According to BLYP, the MgYNi$_{2}$Si$_{2}$(11$\bar{2}$0) surface (P$\bar{3}$m1) (4.0 Å thick film) (remark: doubtful: it includes the strain energy of another functional's geometry) has a surface energy of 1.12 J/m².